Simulation summary

Ca2O6PbZr (R3, #146)
functional: DFT-r2SCAN
calculated band gap: 2.6 eV

Br2Se2Sr3 (R-3m, #166)
functional: DFT-HSE06
calculated band gap: 3.8 eV